Calculated properties

- MoMn2Ga (P4/mmm): DFT (r2SCAN) (remark: doubtful) magnetic moment 1.39 μB per atom
- rhombohedral dysprosium oxyfluoride: hybrid DFT (HSE06) magnetic moment 1.67 μB per atom